Calculated properties

When an O atom (of a hydroxyl; neighbours Ga at 1.87 Å (which has 4 O), Ga at 1.94 Å (6 O); H at 1.007 Å; 1.01 Å from the defect) at interstitial H (charge +1; as a hydroxyl; nearest metals Ga at 2.3 Å, In at 2.4 Å, Ga at 2.5 Å, Ga at 2.8 Å and In at 3.0 Å) in non-crystalline In–Ga–Zn oxide with [In]:[Ga]:[Zn] = 2:1:1 (1 eV broadening, energy scale calibrated to ZnO's measured peak) is calculated with r²SCAN with a full core hole (remark: such values missed their lab check; a learned potential made the glass), the oxygen K-edge XAS onset (0.25 Mb cross-section threshold) is 534.26 eV, the centroid energy of the O K-edge absorption spectrum between 528 and 548 eV is 540.12 eV, the photon energy of the 1st of 2 absorption maxima at the oxygen K edge is 537.7 eV and the E_peak (O K-edge XAS, 2nd of 2 peaks) is 539.5 eV. When trimethylamine adsorbed on bare Cu(111) surface (0.88 nm² cell) is calculated with transition-state theory on rev-vdW-DF2//r²SCAN+rVV10 (remark: this method missed its lab check on desorption), the activation energy for molecular desorption from the Arrhenius equation at 250 °C is 0.69 eV, the lg(k_des/s⁻¹), molecular desorption, T = 150 °C is 8.3, the lg(k_des/s⁻¹), molecular desorption, T = 250 °C is 9.9, the lg(k_des/s⁻¹), molecular desorption, T = 350 °C is 11.0 and the lg(k_des/s⁻¹), molecular desorption, T = 450 °C is 11.7. We ran transition-state theory on CCSD(T)//PBE0-D3(BJ) on the gas-phase reaction BH2(CF3) → BH + CHF3 (remark: not checked against measurements) and found that its base-10 logarithm of the high-pressure limiting rate constant (in s⁻¹) at 200 °C is -30.1, its base-10 logarithm of the high-pressure limiting rate constant (in s⁻¹) at 300 °C is -22.5 and its base-10 logarithm of the high-pressure limiting rate constant (in s⁻¹) at 400 °C is -17.1. When a freestanding Hf0.5Zr0.5O2 membrane with (110) faces and 8 cation layers, derived from the polar oIII polymorph (Pca2_1) (polar axis c, Hf and Zr in alternate planes, at -1.5% biaxial strain, bare) is calculated with PBEsol on r²SCAN+rVV10 geometries (remark: not checked against measurements), the surface formation energy (mean of both faces, relative to the equally strained crystal) is 1.67 J/m2, the E − E_bulk(monoclinic P21/c, unstrained) is 538.2 meV per cation, the energy of the equally strained parent crystal relative to the unstrained bulk monoclinic (P21/c) phase is 73.2 meV per cation and the magnitude of the vacuum-level step across the film is 0.01 eV. When the gas-phase reaction Zn(tfac)2 → Zn(tfac) + tfac (tfac: trifluoroacetylacetonato) is calculated with a collision-limit estimate on ωB97M(2)//PBE0-D3(BJ) (remark: not checked against measurements), the common logarithm of an upper bound on the high-pressure-limit rate constant in s⁻¹ at 200 °C is -26.2, the common logarithm of an upper bound on the high-pressure-limit rate constant in s⁻¹ at 300 °C is -17.9 and the common logarithm of an upper bound on the high-pressure-limit rate constant in s⁻¹ at 400 °C is -12.1. When Al replacing Ti (Al_Ti) in rutile TiO2 (charge +1, spin 1, about Cs symmetry, nucleus: O with 3 Ti at 1.92 to 2.04 Å, 2.75 Å from the atom with the most spin, mean of 2 alike) is calculated with HSE06 hybrid DFT, the net p-electron spin within the atom's projector augmented-wave sphere is 0.045 electrons. We ran rev-vdW-DF2 on Ru/Si-terminated CsCl-structured RuSi(110) with adsorbed cyclo[C(CH2CH3)(SiI3)CHCHCHCH] (remark: this method missed its lab check) and found that its adsorption energy E_ads (negative = bound) is -1.42 eV and its formation energy relative to CH4(g), SiH4(g), HI(g) and H2(g) is 3.58 eV. We ran r2SCAN meta-GGA on Sc replacing Ga (Sc_Ga) in InGaZnO4 (space group P2/m) (Ga and Zn ordered in rows, charge 0, atom: Ga with 5 O at 1.87 to 2.18 Å, 3.3 Å from the defect) and found that its Ga Bader charge q (ground state) is 1.92 e and its Ga Bader charge variation ΔQ with respect to the perfect lattice is -0.01 e.